Computed values

densified SiO2 glass, one CH4 molecule, at the transition state in the bottleneck of one simulation cell, within a ring of 10 Si and 10 O, centered 2.04 Å from the nearest atom of the unperturbed glass, shortest contact H···O 2.18 Å; r2SCAN+rVV10 (remark: the glass is a bond-switching model); 7th highest harmonic frequency of the guest (host atoms fixed): 1360 1/cm; 8th highest harmonic frequency of the guest (host atoms fixed): 1340 1/cm; 9th highest harmonic frequency of the guest (host atoms fixed): 1310 1/cm; 10th highest harmonic frequency of the guest (host atoms fixed): 520 1/cm; 11th highest harmonic frequency of the guest (host atoms fixed): 480 1/cm; 12th highest harmonic frequency of the guest (host atoms fixed): 390 1/cm